r2SCAN run on rhombohedral ScAlCO (#166) (remark: without LO-TO splitting) finished: highest-frequency Γ mode without LO–TO splitting = 757 cm^-1
r2SCAN run on rhombohedral Na2ScIO6 (#148) (remark: without LO-TO splitting) finished: highest-frequency Γ mode without LO–TO splitting = 819 cm^-1
r2SCAN run on monoclinic CaAlSiN3 (CASN) (#9) (remark: without LO-TO splitting) finished: highest-frequency Γ mode without LO–TO splitting = 925 cm^-1
r2SCAN run on cubic K2CaBeF6 (#225) (remark: without LO-TO splitting) finished: highest-frequency Γ mode without LO–TO splitting = 524 cm^-1